DFT results

N12-SX gives Zr4Hf4SiGe3 in I4mm a computed band gap of 0.0 eV.